Simulation summary

crystal & space group & case & method & average nearest-neighbour interatomic distance [angstrom] & z$_{max}$ − z$_{min}$ of the slab's atomic positions [angstrom] & separation of the closest pair of atoms [angstrom] \\
\hline
Mn$_3$Zn$_2$Al intermetallic & P4/mmm & (110)-oriented surface, slab thickness = 7.8 Å & PBE & 2.611 & 6.025 & 2.572 \\
TiS & P63/mmc & (10-10) surface, 5.6 Å film & PBE & 2.425 & 4.728 & 2.408 \\
In2AlAs3 & P3m1 & (11-20) surface, 4.3 Å film & PBE & 2.528 & 2.853 & 2.423 \\
hafnium nickel antimonide (HfNi$_2$Sb) & P6$_3$/mmc & (10$\bar{1}$0)-oriented surface, slab thickness = 3.7 Å & PBE & 2.458 & 2.745 & 2.398 \\
MgZnO2 & P3m1 & (11-20) surface, 6.5 Å film & PBEsol & 1.908 & 4.997 & 1.868 \\
rock-salt SnAs(001) & - & slab thickness = 11.4 Å & PBEsol & 2.770 & 9.059 & 2.749 \\
ordered In$_{0.25}$Ga$_{0.75}$As(010) & Cm & slab thickness = 4.1 Å & PBEsol & 2.434 & 2.860 & 2.411 \\
alpha-cristobalite GeO$_2$(100) & P4$_1$2$_1$2 & slab thickness = 7.4 Å & PBEsol & 1.749 & 4.894 & 1.739 \\